{"formula": "Pd3Ru2PtSi3", "sg": "#38", "xc": "DFT (PBE)", "remark": "doubtful: it includes the strain energy of another functional's geometry", "alloy formation enthalpy from the P-62m parent compounds PdRuSi and PdPtSi [meV atom⁻¹]": -14.54}